Computed values

1. interstitial H in amorphous In-Al-Zn oxide (In:Al:Zn = 3:1:2), Fermi level at the conduction band minimum, against ½H2: HSE06 (relaxed in HSE06) (remark: a learned potential made the glass; not checked against measurements) standard deviation over samples of the formation energy at the most stable site (charge +1) 0.14 eV, standard deviation over samples of the formation energy at the most stable site (charge -1, counting only the hydride at -1) 0.09 eV